Computed values

Calculations on KBaSb (P63/mmc) with GGA-PBEsol yield a single-crystal elastic constant C33 of 48.23 GPa, a single-crystal elastic constant C44 of 16.38 GPa, a ν_H of 0.257, a longitudinal sound speed in the polycrystalline material of 3.167 km s⁻¹, a S-wave velocity of the polycrystalline material of 1.810 km s⁻¹ and a θ_D from the mean sound velocity of 179.1 K.
Calculations on Zn₂Si₂AsP₃ (C2) with r2SCAN50 yield a calculated bandgap of 4.0 eV.